DFT results

## C$_{10}$H$_{18}$O$_{4}$ (P$\bar{1}$, no. 2)
r2SCAN+rVV10 results
electron effective mass m$_{e}$* at 10° from a: 1.7 mₑ
electron effective mass m* along a direction tilted 13° from the reciprocal axis b*: 5.3 mₑ

## Ge$_{2}$ON$_{2}$ (Cmc2$_{1}$, no. 36)
r²SCAN results
electron effective mass along [100]: 0.25 mₑ
b-axis electron effective mass: 0.34 mₑ
electron effective mass along [001]: 0.38 mₑ